CdZn3Se4 (P-43m), interstitial Fe
functional: r2SCAN
volume change on inserting one Fe atom: 17.0 Å³
change in total magnetization of the cell upon insertion of one Fe atom: 2.07 μ_B

hexagonal Ta5Al3C (P63/mcm), iron in an interstitial position
functional: r2SCAN
remark: with one C atom pushed out of its site
volume change on inserting one Fe atom: 15.3 Å³

monoclinic Sr2Pd6Ge (C2/m), iron in an interstitial position
functional: r2SCAN
volume change on inserting one Fe atom: 19.8 Å³
change in total magnetization of the cell upon insertion of one Fe atom: 3.34 μ_B

InAlO2 (R-3m), interstitial Fe
functional: r2SCAN
volume change on inserting one Fe atom: 24.5 Å³
change in total magnetization of the cell upon insertion of one Fe atom: 2.99 μ_B

trigonal ordered Mg0.2Zn0.8Te (P3m1), iron in an interstitial position
functional: r²SCAN+rVV10
remark: with one Zn atom pushed out of its site
volume change on inserting one Fe atom: 2.3 Å³

Al8Ge (I4/mmm), interstitial Fe
functional: r2SCAN
volume change on inserting one Fe atom: 18.0 Å³
change in total magnetization of the cell upon insertion of one Fe atom: 0.00 μ_B

orthorhombic GdGaO3 (Pnma), iron in an interstitial position
functional: r2SCAN
volume change on inserting one Fe atom: 22.6 Å³
change in total magnetization of the cell upon insertion of one Fe atom: 2 μ_B

orthorhombic MgHg2Se3 (Imm2), iron in an interstitial position
functional: r²SCAN+rVV10
volume change on inserting one Fe atom: 22.7 Å³
change in total magnetization of the cell upon insertion of one Fe atom: 3.02 μ_B

MgTa2N4 (Cmcm), interstitial Fe
functional: r2SCAN
volume change on inserting one Fe atom: 11.1 Å³
change in total magnetization of the cell upon insertion of one Fe atom: 2.63 μ_B